DFT results

Task: estimate the r2SCAN meta-GGA result for Mg₃Sc [Fm3̄m, #225].
Answer: N(E_F) 0.52 per eV per atom

Q: What does r2SCAN meta-GGA give for Ca2Zn2In3 [Cmcm]?
A: The N(E_F) is 0.44 per eV per atom.

Task: estimate the r2SCAN meta-GGA result for Al₇Co₂Fe₂ [C2/m, #12].
Answer: N(E_F) 0.20 per eV per atom

Q: What does r2SCAN meta-GGA give for Ga₃Pt₁₂Sb [P4/mmm, #123]?
A: The N(E_F) is 0.44 per eV per atom.